{"formula": "orthorhombic Li8Fe3Pd9", "sg": "Pmmm", "xc": "r²SCAN", "average volume per atom [A^3/atom]": 13}
{"formula": "tetragonal Cu2Be3S4", "sg": "P-4m2", "xc": "HSE06", "calculated energy band gap [eV]": 3.1}
{"formula": "hexagonal NbVNi2Sn2", "sg": "P63/mmc", "xc": "r²SCAN", "G-modulus [GPa]": 76, "tensile modulus [GPa]": 197}
{"formula": "orthorhombic CsAgNiF6", "sg": "F222", "xc": "r2SCAN+U", "net spin moment [μB/atom]": 0.0}
{"formula": "cubic Ni7O8", "sg": "Fm-3m", "xc": "HSE06", "average volume per atom [A^3/atom]": 9}
{"formula": "hexagonal RbCo4O8", "sg": "P63/mmc", "xc": "r²SCAN", "calculated energy band gap [eV]": 0.0}
{"formula": "Li2B4O7", "sg": "C2", "xc": "r²SCAN", "net spin moment [μB/atom]": 0.0}
{"formula": "triclinic CaVP2Se6", "sg": "P-1", "xc": "r2SCAN+rVV10", "crystallographic density D_x [g/cm^3]": 4.21, "E_hull (compound itself excluded from the hull) [meV atom⁻¹]": 37, "cohesive energy [eV atom⁻¹]": 3.84}
{"formula": "tetragonal Ti3ReCu", "sg": "I4mm", "xc": "r²SCAN", "crystallographic density D_x [g/cm^3]": 8.61, "cohesive energy [eV atom⁻¹]": 5.33, "N(E_F) [per eV per atom]": 1.06}
{"formula": "orthorhombic TlCuHfS3", "sg": "Cmcm", "xc": "r2SCAN+rVV10", "net spin moment [μB/atom]": 0.0}
{"formula": "KSc(SO4)2", "sg": "C2/m", "experiment": "density 2.49 g/cm³ (monoclinic, KFe(SO4)2 type, directly measured density)", "xc": "PBE0", "calculated E_g (direct) [eV]": 7.35, "crystallographic density D_x [g/cm^3]": 2.48, "E_hull (compound itself excluded from the hull) [meV atom⁻¹]": 21}
{"formula": "monoclinic KTlHfO3", "sg": "P21/m", "xc": "HSE06", "calculated E_g (direct) [eV]": 3.20, "crystallographic density D_x [g/cm^3]": 5.84}